Calculated properties

1. Zn2SnGeW2O12 (space group P-3): DFT (LDA) (remark: doubtful: it includes the strain energy of another functional's geometry) mixing energy relative to ZnSnWO$_6$ and ZnGeWO$_6$ in the P$\bar{3}$1c structure -0.333 meV per atom